{"compound": "PbLuAgF6", "space_group": "P-62c", "method": "PBE0", "computed direct band gap [eV]": 6.33, "computed fundamental gap including spin–orbit effects [eV]": 5.83, "mass per unit volume [g cm⁻³]": 8.25, "energy above the convex hull of competing phases [meV per atom]": 12}
{"compound": "TlSc2O3Cl3", "space_group": "P-3m1", "method": "r2SCAN+rVV10", "shear modulus of elasticity [GPa]": 21, "Young's modulus [GPa]": 55}